Calculated properties

Task: estimate the PBEsol on HSE06 geometries result for Mg on Si's site in diamond cubic Si [Fd-3m] (charge -1, spin 1/2, about C3v symmetry, nucleus: Si with 4 Si at 2.35 to 2.36 Å, 3.65 Å from the atom with the most spin, mean of 3 alike) (remark: the isotropic part lacks core polarization).
Answer: isotropic part of the ²⁹Si hyperfine tensor -16.9 MHz and anisotropic HF interaction constant b for ²⁹Si (defined by A∥ = a + 2b) -4.19 MHz

Q: What does LAK on r2SCAN geometries give for a Ga atom (neighbours O at 1.82, 1.85, 1.86 and 1.93 Å; nearest metal Ga at 2.83 Å; 4.56 Å from the defect) at an O vacancy (charge +1; the missing O was bonded to 2 Ga and 1 Zn; nearest metals Ga at 1.8 Å, Zn at 2.1 Å, Ga at 2.6 Å, Zn at 3.2 Å and Ga at 3.5 Å) in amorphous Ga-Zn oxide (Ga:Zn = 1:1) (remark: not checked against measurements; a learned potential made the glass; the isotropic part lacks core polarization; this form is never the stable one in HSE06)?
A: The isotropic component of the ⁶⁹Ga hyperfine coupling tensor is 87.7 MHz, the smallest-magnitude principal value of the ⁶⁹Ga hyperfine tensor is 83.8 MHz, the intermediate-magnitude principal value of the ⁶⁹Ga hyperfine tensor is 84.0 MHz and the largest-magnitude principal value of the ⁶⁹Ga hyperfine tensor is 95.3 MHz.

Q: What does PBE0-D3(BJ) give for the gas-phase reaction Ti(CF3)(NMe2)3 → Ti(NMe2)3 + CF3?
A: The Ti-C bond distance to the departing ligand in the reactant complex is 2.190 Å, the Σ(Wiberg-Mayer bond orders) to the leaving ligand is 0.63, the compliance-based force constant of the bond that breaks is 160 N/m, the sum of Bader atomic charges over the leaving ligand in the reactant is -0.67 e and the vertical bond dissociation energy, electronic energy only is 350 kJ/mol.

Task: estimate the DFT-r2SCAN result for an O vacancy holding one H in amorphous Ga-Zn oxide (Ga:Zn = 1:2) (charge 0, with H bonded to Ga at 1.70 Å, Zn at 1.74 Å, and 2.56 Å from the nearest O) (remark: a learned potential made the glass).
Answer: Bader charge of H -0.45 e

Task: estimate the rev-vdW-DF2 result for Al(C2H5)(acac) adsorbed on Al/Ni-terminated NiAl(110) (acac: acetylacetonate).
Answer: total net Bader charge summed over the adsorbate atoms 0.52 e, work-function difference between the surface with and without the adsorbate, one adsorbate per 1.64 nm² -0.59 eV and top harmonic vibrational frequency of the adsorbed species 3117 cm^-1

Task: estimate the r2SCAN on r2SCAN+rVV10 geometries result for one CO molecule in BPSG oxide with atomic ratios B/Si = 3/14 and P/Si = 2/14 (simulation cell Si28B6P4O75) (at one cell's lowest site, centred 3.03 Å from the nearest atom of the undisturbed glass, closest contact O to O 2.83 Å) (remark: not checked against measurements; the glass is a bond-switching model).
Answer: binding energy of the dissolved species in the host (free gas as zero, negative if bound) -0.05 eV

Q: What does harmonic transition-state theory on r2SCAN+rVV10//rev-vdW-DF2 give for the reaction NH* + O* → OH* + N* on Sc/Si-terminated ScSi(010) (axes c < a < b) (remark: the same calculation in rev-vdW-DF2 missed its lab check on barriers; the program warned about an electronic state; a lower minimum lies just before the saddle)?
A: The log10 of the forward reaction rate per site in s⁻¹ at unit coverages and 200 °C is 11.4, the log10 of the forward reaction rate per site in s⁻¹ at unit coverages and 300 °C is 11.8 and the log10 of the forward reaction rate per site in s⁻¹ at unit coverages and 400 °C is 12.1.

Task: estimate the rev-vdW-DF2//r2SCAN+rVV10 result for the reaction O-H* + MoCl5 → O-MoCl4* + HCl at a full inhibitor layer of bis(dimethylamino)dimethylsilane (bound by SiMe2(NMe2)2 + H* → SiC4H12N* + C2H7N; 2.0 per nm²), less one molecule per cell, on a-TiO2 (4.1 OH/nm²) (1.46 nm² cell) (remark: not checked against measurements; one patch of a glass that a learned potential made).
Answer: saddle-point energy relative to the isolated reactants -0.36 eV, activation barrier from the adsorbed state 0.90 eV, change in transition-state energy due to the inhibitor (inhibited − uninhibited, most favorable site on each) 0.35 eV, reaction energy from the separated reactants to the adsorbed products -1.18 eV and overall reaction energy, separated reactants to separated products -0.82 eV

Task: estimate the r2SCAN+rVV10 result for the reaction O-H* + Ru(tmm)(CO)3 → O-Ru(CO)3(tmm·H)* (Ru(tmm)(CO)3 = tricarbonyl(trimethylenemethane)ruthenium) at a full inhibitor layer of (dimethylamino)trimethylsilane (bound by SiMe3(NMe2) + H* → SiC3H9* + C2H7N; 2.5 per nm²) on a-HfO2 (6.7 OH/nm²) (1.19 nm² cell) (remark: not checked against measurements; one patch of a glass that a learned potential made).
Answer: reaction energy from the separated reactants to the adsorbed products 0.47 eV

Q: What does ωB97M-V//r2SCAN+rVV10 give for HfCl4 adsorbed on a full inhibitor layer of (dimethylamino)trimethylsilane (bound by SiMe3(NMe2) + H* → SiC3H9* + C2H7N; 2.8 per nm²), less one molecule per cell, on a-SiO2 (4.1 OH/nm²) (1.45 nm² cell) (remark: not checked against measurements; one patch of a glass that a learned potential made; the slab has a lower form)?
A: The E_ads of the molecule (negative = bound) is -1.04 eV.

Q: What does DD-r2SCAN give for a Ta-for-Si substitution in zinc-blende Si0.5Ge0.5 (an ordered alloy, net spin 1 μB at charge 0 and 2 μB at charge -1)?
A: The acceptor level (0/-) above Ev is 0.57 eV and the acceptor level (0/-) below Ec is 0.53 eV.

Task: estimate the r2SCAN with semicore states result for a Zn atom (bonded to 4 O at 1.95 to 2.00 Å) (the higher in coupling of 2 such) in indium zinc oxide (amorphous, 1 In per 5 Zn) (defect-free, quenched sample 1) (remark: such values missed their lab check; a learned potential made the glass).
Answer: ⁶⁷Zn quadrupolar coupling constant C_Q 15.3 MHz